Computed values

Compound & Symmetry & Functional & Result & expt. \\
\hline
InLaSe₃ & P2₁/m, No. 11 & r2SCAN+rVV10 & net magnetization 0.00 μ_B/atom & - \\
LuO₃V & Pnma, No. 62 & r2SCANh & net magnetization 0.40 μ_B/atom & - \\
Ga₂O₅Zn₂ & Cmc2₁, No. 36 & DFT (r2SCAN) & E_f -1.88 eV per atom & - \\
Cs₂MgTe₂ & P4̄m2, No. 115 & r2SCAN+rVV10 & E_f -1.15 eV per atom & - \\
silicon dioxide (SiO₂) & Ama2, No. 40 & an optimally tuned hybrid & theoretical band gap E_g 10.22 eV & SiO2 (phase not stated): band gap 9.0 eV (indirect) \\
NFO (NiFe₂O₄) & Imma, No. 74 & r2SCAN+U & maximum on-site magnetic moment 3.93 μB; magnetization 0.00 T; lowest energy among non-FM spin configurations, referenced to FM -190.7 meV per magnetic atom & NiFe2O4 (inverse spinel, Fd-3m): ordered moment 4.73 μB (for Fe, octahedral B site, neutron diffraction); NiFe2O4 (spinel, Fd-3m): saturation magnetisation 0.339 T (298 K) \\
CeCl₆CoIn & Pc, No. 7 & hybrid DFT (HSE06) & average altermagnetic spin splitting (HSE06) 0.026 eV & - \\
monoclinic yttrium niobate & - & the RPA on formation and cohesion (on r2SCAN's orbitals) & ACFDT-RPA formation energy -3.40 eV per atom; cohesive energy in the random-phase approximation 6.91 eV per atom & - \\
Ru5B2 & P63/mmc & DFT (r2SCAN) & V/N 11.7 Å³/atom & - \\
Al₂B₂₈Mg & P1, No. 1 & hybrid DFT (HSE06) & theoretical E_g (direct) 1.53 eV & - \\
C₃FeHf₄(0001) slab & P6₃/mmc, No. 194 & DFT (r2SCAN) & surface energy σ 1.56 J/m^2 & - \\
BVO (BiVO₄) & C222₁, No. 20 & DFT (r2SCAN) & B_0 38 GPa & BiVO4 (C2/c): bulk modulus 150 GPa \\